Calculated properties

Crystal & Symmetry & System & Theory & Remark & Result \\
\hline
chalcopyrite CuAlSe2 & I-42d & (101) surface & r²SCAN & - & E_surf 0.48 J/m^2 \\
ordered Mg0.5Zn0.5Se & I-42d & - & HSE06 & - & theoretical band-gap energy 3.01 eV \\
Y2MoO6 & C2/c & - & r²SCAN & - & D_calc 5.35 g/cm3; energy above the convex hull of competing phases -42 meV per atom; atomization energy per atom 6.64 eV/atom \\
WC-type HfS & P-6m2 & (0001) surface & r2SCAN+rVV10 & - & E_surf 2.05 J/m^2 \\
ZnSiAsP & I212121 & - & HSE06 & - & theoretical band-gap energy 1.86 eV \\
Ta5W3 & R-3m & spin polarisation off & r²SCAN & - & enthalpy of formation -0.07 eV/atom \\
AgCdAlTe3 & P-4 & - & r2SCAN+rVV10 & - & volume 31.6 Å^3/atom \\
BaNi3Si2 & C2/m & - & r²SCAN & - & shear modulus G 30 GPa; modulus of elasticity 78 GPa \\
BaBiSb & P21/m & (102)-oriented surface & r2SCAN+rVV10 & - & vacuum work function 3.35 eV \\
Ca2PtIrO6 & P21/c & neutral O vacancy (VO), O-rich limit & r²SCAN & - & ΔE_f 2.96 eV \\
Ni5Zn2Sb & I4/mmm & - & r²SCAN & - & shear modulus G 70 GPa; modulus of elasticity 186 GPa \\
Sr4TiN4 & P-1 & - & HSE06 & - & enthalpy of formation -0.96 eV/atom \\
CaNi4C & P6/mmm & - & r²SCAN & - & largest local moment 0.33 Bohr magnetons; magnetization 0.00 T; magnitude of the spin polarisation of the Fermi-level density of states 0.00 %; energetic preference for ferromagnetism over the lowest-lying alternative ordering -4 meV per magnetic atom \\
MgSnAsP & I212121 & (001)-oriented surface & r²SCAN & - & E_surf 0.76 J/m^2 \\
SrCu4Si & P-6m2 & - & r²SCAN & - & enthalpy of formation -0.13 eV/atom \\
B1 ZrC & - & (100)-oriented surface & r²SCAN & - & r²SCAN ΔE_ads(F) -0.818 eV \\
Mg3Nb2O8 & C2/c & - & DD-RSH-CAM with spin-orbit coupling & - & theoretical excess of the smallest direct bandgap over the fundamental bandgap at the DD-RSH-CAM level 0.10 eV \\
Mg15CdSe8S8 & Fmm2 & - & r2SCANh & - & theoretical band-gap energy 3.81 eV \\
Pb31OsSe32 & Fmm2 & - & r2SCAN+rVV10 & - & volume 28.6 Å^3/atom \\
In3GaO6 & Ia-3 & interstitial Ag & r2SCAN, against HSE06's band edges & - & energy separation between the deepest defect level and the nearest band edge 0.70 eV \\
Cu2HfGa & P63/mmc & (0001)-oriented surface & r²SCAN & - & E_surf 2.04 J/m^2 \\
Zr4PdSi & P4/mcc & (201)-oriented surface & r²SCAN & - & vacuum work function 3.60 eV \\
Bi31NiO32Se16 & P4mm & - & HSE06 & - & theoretical band-gap energy 0.82 eV \\
Li2ZnGe & F-43m & - & r2SCAN+rVV10 & - & total magnetic moment per atom 0.00 μB/atom \\
K3Ta(O2)4 & I-42m & - & r²SCAN & - & shear modulus G 19 GPa; modulus of elasticity 48 GPa \\
K3SbSeS3 & Cmc21 & - & r²SCAN & - & theoretical band-gap energy 2.34 eV \\
Ti5Al2 & C2/m & (20-3)-oriented surface & r²SCAN & - & E_surf 1.89 J/m^2 \\
RbNa2NbO4 & I-42m & - & r²SCAN & - & D_calc 3.57 g/cm3; energy above the convex hull of competing phases 20 meV per atom; atomization energy per atom 4.98 eV/atom \\
ScRhAl5 & P4/mmm & F interstitial (F_i) & r²SCAN & - & interstitial fluorine binding energy 2.53 eV; ΔV_rel(F_i) 10.0 Å3; net cell magnetic moment change ΔM for one added F atom 0.00 Bohr magnetons \\
Ni5Ga3 & Cmmm & (110) surface, no spin & r²SCAN & - & E_surf 1.84 J/m^2 \\
SrIr4B4 & P42/n & (100)-oriented surface & RPBE & on (100), next to Ir & dissociative chemisorption energy of H2 with fragments on neighbouring sites at the RPBE level -0.62 eV \\
Ti3S & Cmcm & - & r²SCAN & - & volume 15.1 Å^3/atom \\